First-principles data

SiO<sub>2</sub> on the (0001) and (000-1) surfaces of 4H-SiC, added S atom (bonded to 1 H at 1.35 Å and 1 Si at 2.27 Å with an angle of 100°; 1.3 Å into the amorphous SiO2 from the interface at the Si face (0001) of 4H-SiC) at a Si dangling bond (backed by three C) with added SH (charge +1; spin moment 1 μB; 0.7 Å into the amorphous SiO2 from the interface at the Si face (0001) of 4H-SiC) in a stack by HSE06 hybrid DFT (remark: one small model of the interface) => ground-state intrinsic atomic orbital (IAO) charge on the sulfur atom 0.17 e